Q: What does PBEsol+DMFT give for CoTeS (space group Pmn2₁, no. 31)?
A: The largest equal-time local magnetic moment of any d shell is 1.480 μB.

Q: What does PBEsol+DMFT give for Co₂TeSeS₂ (space group P2₁, no. 4) (2 + 2 superlattice)?
A: The largest equal-time local magnetic moment of any d shell is 1.447 μB.